{"formula": "gas-phase reaction Al(N(CH3)2)2I → Al(N(CH3)2)I + N(CH3)2", "xc": "a collision-limit estimate on r2SCAN-D4//PBE0-D3(BJ) with Lindemann falloff", "remark": "not checked against measurements", "log10 of an upper bound on the rate constant in s⁻¹ (300 °C, in 100 Pa of N2)": -10.9}
{"formula": "the gas-phase reaction Ni(acac)2 → Ni(acac)(CH3) + CH3C(O)CHCO", "case": "acac: acetylacetonate", "xc": "transition-state theory on ωB97M(2)//PBE0-D3(BJ) with Lindemann falloff", "remark": "the same calculation in ωB97M-V missed its lab check on main-group rates; the saddle lies below the separated products; a ground state's spin is unsure; a bond opens before this saddle, over an unknown barrier; the products need a change of spin", "log10 of an upper bound on the rate constant in s⁻¹ (300 °C, in 100 Pa of N2)": -6.2}
{"formula": "gas-phase reaction Sc(N(CH3)2)3 → Sc(N(CH3)2)2 + N(CH3)2", "xc": "a collision-limit estimate on ωB97M(2)//PBE0-D3(BJ) with Lindemann falloff", "remark": "not checked against measurements", "log10 of an upper bound on the rate constant in s⁻¹ (300 °C, in 100 Pa of N2)": -12.9}
{"formula": "gas-phase reaction IrH(PF3)4 → IrH(PF3)3 + PF3", "xc": "a collision-limit estimate on r2SCAN-D4//PBE0-D3(BJ) with Lindemann falloff", "remark": "not checked against measurements", "log10 of an upper bound on the rate constant in s⁻¹ (300 °C, in 100 Pa of N2)": 4.3}
{"formula": "gas-phase reaction WCl5 → WCl4 + Cl", "xc": "a collision-limit estimate on ωB97M-V//PBE0-D3(BJ) with Lindemann falloff", "remark": "not checked against measurements; spin-orbit coupling is treated only roughly", "log10 of an upper bound on the rate constant in s⁻¹ (300 °C, in 100 Pa of N2)": -6.5}
{"formula": "gas-phase reaction SiF3N(CH3)2 → SiF3NCH3 + CH3", "xc": "a collision-limit estimate on CCSD(T)//PBE0-D3(BJ) with Lindemann falloff", "remark": "not checked against measurements", "log10 of an upper bound on the rate constant in s⁻¹ (300 °C, in 100 Pa of N2)": -14.4}
{"formula": "gas-phase reaction Al(C2H5)Br2 → AlBr2 + C2H5", "xc": "a collision-limit estimate on ωB97M(2)//PBE0-D3(BJ) with Lindemann falloff", "remark": "not checked against measurements", "log10 of an upper bound on the rate constant in s⁻¹ (300 °C, in 100 Pa of N2)": -10.3}
{"formula": "gas-phase reaction Al(dmap)(CH3)2 → Al(CH3)2 + dmap", "case": "dmap: 1-dimethylamino-2-propoxide", "xc": "a collision-limit estimate on CCSD(T)//PBE0-D3(BJ) with Lindemann falloff", "remark": "not checked against measurements", "log10 of an upper bound on the rate constant in s⁻¹ (300 °C, in 100 Pa of N2)": -33.1}
{"formula": "the gas-phase reaction Al(CH3CH(CH3)O)(CH3)2 → Al(CH3CH(CH3)O)(CH3) + CH3", "xc": "a collision-limit estimate on CCSD(T)//PBE0-D3(BJ) with Lindemann falloff", "remark": "not checked against measurements", "log10 of an upper bound on the rate constant in s⁻¹ (300 °C, in 100 Pa of N2)": -13.4}
{"formula": "the gas-phase reaction (CH3)3CNH2 → CH3C(CH3)CH3 + NH2", "xc": "a collision-limit estimate on r2SCAN-D4//PBE0-D3(BJ) with Lindemann falloff", "remark": "not checked against measurements", "log10 of an upper bound on the rate constant in s⁻¹ (300 °C, in 100 Pa of N2)": -9.3}
{"formula": "gas-phase reaction WO2Cl → WOCl + O", "xc": "a collision-limit estimate on ωB97M-V//PBE0-D3(BJ) with Lindemann falloff", "remark": "not checked against measurements", "log10 of an upper bound on the rate constant in s⁻¹ (300 °C, in 100 Pa of N2)": -46.3}
{"formula": "the gas-phase reaction CHCCCH → CHCCC + H", "xc": "a collision-limit estimate on ωB97M-V//PBE0-D3(BJ) with Lindemann falloff", "remark": "not checked against measurements", "log10 of an upper bound on the rate constant in s⁻¹ (300 °C, in 100 Pa of N2)": -31.8}
{"formula": "gas-phase reaction AlH2(CH3CH(CH3)O) → AlH3 + CH3C(CH3)O", "xc": "transition-state theory on PBE0-D3(BJ) with Lindemann falloff", "remark": "the same calculation in ωB97M-V missed its lab check on main-group rates; the saddle lies below the separated products", "log10 of an upper bound on the rate constant in s⁻¹ (300 °C, in 100 Pa of N2)": 0.7}
{"formula": "gas-phase reaction cyclo[CH(SiH3)CHCHCHCH] → Cp + SiH3", "xc": "a collision-limit estimate on ωB97M(2)//PBE0-D3(BJ) with Lindemann falloff", "remark": "not checked against measurements", "log10 of an upper bound on the rate constant in s⁻¹ (300 °C, in 100 Pa of N2)": -8.8}
{"formula": "the gas-phase reaction SiHCl3 → SiHCl2 + Cl", "xc": "a collision-limit estimate on ωB97M(2)//PBE0-D3(BJ) with Lindemann falloff", "remark": "not checked against measurements", "log10 of an upper bound on the rate constant in s⁻¹ (300 °C, in 100 Pa of N2)": -26.2}
{"formula": "gas-phase reaction MoO2Br → MoO2 + Br", "xc": "a collision-limit estimate on CCSD(T)//PBE0-D3(BJ) with Lindemann falloff", "remark": "not checked against measurements; a large T1 diagnostic", "log10 of an upper bound on the rate constant in s⁻¹ (300 °C, in 100 Pa of N2)": -21.8}
{"formula": "the gas-phase reaction cod → cyclo[CCH2CH2CHCHCH2CH2CH] + H", "case": "cod: 1,5-cyclooctadiene", "xc": "a collision-limit estimate on PBE0-D3(BJ) with Lindemann falloff", "remark": "not checked against measurements", "log10 of an upper bound on the rate constant in s⁻¹ (300 °C, in 100 Pa of N2)": -20.8}
{"formula": "gas-phase reaction SiBr2Cl2 → SiBr2Cl + Cl", "xc": "a collision-limit estimate on ωB97M(2)//PBE0-D3(BJ) with Lindemann falloff", "remark": "not checked against measurements", "log10 of an upper bound on the rate constant in s⁻¹ (300 °C, in 100 Pa of N2)": -23.8}
{"formula": "the gas-phase reaction Si2H6 → SiH4 + SiH2", "xc": "transition-state theory on CCSD(T)//ωB97M-V with Lindemann falloff", "remark": "the same calculation in ωB97M-V missed its lab check on main-group rates; the saddle lies below the separated products", "log10 of an upper bound on the rate constant in s⁻¹ (300 °C, in 100 Pa of N2)": -4.1}
{"formula": "gas-phase reaction AlH2Br → AlH2 + Br", "xc": "a collision-limit estimate on PBE0-D3(BJ) with Lindemann falloff", "remark": "not checked against measurements", "log10 of an upper bound on the rate constant in s⁻¹ (300 °C, in 100 Pa of N2)": -25.8}
{"formula": "gas-phase reaction cyclo[C(CH2)CHCHCHCH] → cyclo[C(CH)CHCHCHCH] + H", "xc": "a collision-limit estimate on CCSD(T)//PBE0-D3(BJ) with Lindemann falloff", "remark": "not checked against measurements", "log10 of an upper bound on the rate constant in s⁻¹ (300 °C, in 100 Pa of N2)": -25.3}
{"formula": "gas-phase reaction CH3CHNCH3 → CH3CHNCH2 + H", "xc": "a collision-limit estimate on r2SCAN-D4//PBE0-D3(BJ) with Lindemann falloff", "remark": "not checked against measurements", "log10 of an upper bound on the rate constant in s⁻¹ (300 °C, in 100 Pa of N2)": -14.2}
{"formula": "the gas-phase reaction Al(C2H5)2(MeCp) → Al(C2H5)(MeCp) + C2H5", "xc": "a collision-limit estimate on ωB97M(2)//PBE0-D3(BJ) with Lindemann falloff", "remark": "not checked against measurements", "log10 of an upper bound on the rate constant in s⁻¹ (300 °C, in 100 Pa of N2)": -7.4}
{"formula": "gas-phase reaction Ni(EtCp)2 → NiH(EtCp) + cyclo[C(CHCH3)CHCHCHCH]", "xc": "transition-state theory on r2SCAN-D4//ωB97M-V with Lindemann falloff", "remark": "the same calculation in ωB97M-V missed its lab check on main-group rates; the saddle lies below the separated products; a bond opens before this saddle, over an unknown barrier", "log10 of an upper bound on the rate constant in s⁻¹ (300 °C, in 100 Pa of N2)": -4.6}